Computed values

HfPbTl2S4 (space group C2/c, monoclinic) by HISS → theoretical band gap by HISS 1.55 eV, theoretical excess of the least direct gap over the band gap by HISS 0.95 eV
CdHgAsBr (space group P2/m, monoclinic) by HISS → theoretical band gap by HISS 1.97 eV, theoretical excess of the least direct gap over the band gap by HISS 0.21 eV